Calculations on an In atom (bonded to 5 O; 3.51 Å from the defect) at an O vacancy (charge +2; the missing O was bonded to 2 In and 2 Zn; nearest metals In at 2.4 Å, Zn at 2.4 Å, In at 2.4 Å, Zn at 2.5 Å and Zn at 3.2 Å) in melt-quenched amorphous InGaZnO4 (quench rate 270 K/ps) with r2SCAN (remark: not checked against measurements; a learned potential made the glass; without the cell's charged background, about 0.2 eV higher per unit of positive charge; with the core hole its sign may differ) yield an initial-state In 1s binding-energy shift (relative to its element's mean in the defect-free film) of 0.58 eV and an initial-state In 1s binding-energy shift (relative to the same atom without the defect) of 0.01 eV.